First-principles data

r²SCAN+rVV10 gives a vacuum-separated HfO$_2$ (010) slab containing 2 cation layers and constructed from the monoclinic structure (space group P21/c) (pristine surface) (remark: not checked against measurements; it may have no barrier to the lower form; only metastable) a mean cation–anion bond length in cation layer 1 (numbered from the surface, average of the two faces) of 2.032 angstrom. r²SCAN+rVV10 predicts that a polar o-phase (Pca21) ZrO$_2$ (101) film with 8 layers of metal ions and vacuum on both sides (polar axis c, in-plane lattice relaxed, with areas as cut, with 1 × (OH⁻ added on the positive face and H⁺ added on the negative face) per 37 Å² cell) (remark: not checked against measurements) has a mean metal–ligand bond distance ⟨d⟩ in metal layer 1 numbered from the positive polar face of 2.077 angstrom, a mean metal–ligand bond distance ⟨d⟩ in metal layer 2 numbered from the positive polar face of 2.172 angstrom, a mean metal–ligand bond distance ⟨d⟩ in metal layer 3 numbered from the positive polar face of 2.156 angstrom, a mean metal–ligand bond distance ⟨d⟩ in metal layer 4 numbered from the positive polar face of 2.144 angstrom, a mean metal–ligand bond distance ⟨d⟩ in metal layer 5 numbered from the positive polar face of 2.143 angstrom and a mean metal–ligand bond distance ⟨d⟩ in metal layer 6 numbered from the positive polar face of 2.141 angstrom. r²SCAN+rVV10 predicts that a vacuum-separated Hf$_{0.5}$Zr$_{0.5}$O$_2$ (100) slab containing 6 cation layers and constructed from the monoclinic structure (space group P21/c) (interleaved Hf and Zr planes, top and bottom surfaces each with 2 HF adsorbed per 27 Å² cell) (remark: not checked against measurements) has a mean cation–anion bond length in cation layer 1 (numbered from the surface, average of the two faces) of 2.113 angstrom, a mean cation–anion bond length in cation layer 2 (numbered from the surface, average of the two faces) of 2.136 angstrom and a mean cation–anion bond length in cation layer 3 (numbered from the surface, average of the two faces) of 2.134 angstrom.